Simulation summary

With r2SCAN meta-GGA, we obtain for BaRh [Cmcm] a volume of 30.4 Å³/atom.

Calculations on monoclinic Sr2N2S [C2/c, monoclinic] with r2SCAN shifted to the HSE06 gap yield a refractive index at 589 nm (at 39° from c) of 2.24, a refractive index at 589 nm (at 26° from a) of 2.41 and a refractive index at 589 nm (along b) of 4.03.

With r2SCAN+U, we obtain for double perovskite Y2NiRuO6 a hole mass (along b) of 1.6 m_e, a hole mass (at 13° from the normal to the ab plane) of 3.9 m_e and a hole mass (at 13° from a) of 9.0 m_e.

With r2SCAN meta-GGA, we obtain for tetragonal RhPb2 [I4/mcm, tetragonal] an interband ε2 (3 eV) of 17 and an interband ε2 (5 eV) of 7.7.

Calculations on tetragonal BaSrAl [I4mm, tetragonal] with r2SCAN meta-GGA yield a shear modulus of 11.1 GPa, a Young's modulus of 27.3 GPa, a Poisson ratio of 0.23, a density of 3.30 g/cm³, a hydrostatic bulk modulus of 16.4 GPa and a universal anisotropy index of 0.67.

Calculations on tetragonal Zr4VZn3 [P4/mmm, tetragonal] with r2SCAN+SOC yield a magnetic anisotropy constant of 0.25 MJ/m³ and a magnetic anisotropy energy of 0.24 meV per magnetic atom.

With r2SCAN meta-GGA, we obtain for orthorhombic YMgAg [Pnma, orthorhombic] a field gradient Vzz (Ag) of 10.0 ×10²¹ V/m² and a field gradient's asymmetry (Ag) of 0.62.

Calculations on rhombohedral Ag3CuS2 [R-3m, rhombohedral] with r2SCAN+SOC yield a valence spin splitting of 0.00 meV, a valence spin splitting coefficient α of 0.00 eV Å, a conduction spin splitting of 0.00 meV and a conduction spin splitting coefficient α of 0.00 eV Å.

Calculations on triclinic K5Ti2F12 [P1, triclinic] with r2SCAN+U yield a mean Bader charge (K) of 0.91 e, a mean Bader charge (Ti) of 2.39 e and a mean Bader charge (F) of -0.78 e.

With r2SCAN meta-GGA, we obtain for orthorhombic La3Pt4Sn4 [Immm, orthorhombic] a mean Bader basin volume (La) of 21.6 Å³, a mean Bader basin volume (Pt) of 26.6 Å³ and a mean Bader basin volume (Sn) of 21.0 Å³.

Calculations on triclinic C10H16N10OS2 [P-1, triclinic] with r2SCAN+rVV10 yield an electron mass (at 12° from a) of 4.1 m_e, an electron mass (at 23° from [1−10]) of 7.6 m_e and an electron mass (at 16° from the normal to the ab plane) of 18 m_e.

With r2SCAN meta-GGA, we obtain for CaInAlF6 [P312] a bulk over shear modulus of 4.02, a longitudinal sound speed of 3.81 km/s, a transverse sound speed of 1.65 km/s, a mean sound speed of 1.86 km/s, a Debye temperature of 216 K and a minimum lattice thermal conductivity of 0.60 W/(m K).

With r2SCAN meta-GGA, we obtain for TiPd5Au4 [C2/m] a states at Fermi level with spin-orbit coupling of 0.41 per eV per atom.

Calculations on orthorhombic HfCrB4 [Cmmm, orthorhombic] with r2SCAN meta-GGA yield a mean Bader charge (Hf) of 1.89 e, a mean Bader charge (Cr) of 0.86 e and a mean Bader charge (B) of -0.69 e.

With r2SCAN meta-GGA, we obtain for MnCo6Al5 [Cmmm] a mean Bader charge (Mn) of 0.48 e, a mean Bader charge (Co) of -1.74 e and a mean Bader charge (Al) of 1.99 e.

Calculations on rhombohedral Cs2MnSn3O8 [R3m, rhombohedral] with r2SCAN+U shifted to the HSE06 gap yield a refractive index at long wavelengths of 1.77, an electronic permittivity of 3.15, a refractive index at 589 nm of 1.81, a birefringence at long wavelengths of 0.070, a birefringence at 589 nm of 0.080 and an onset of direct absorption at 1 per μm of 4.24 eV.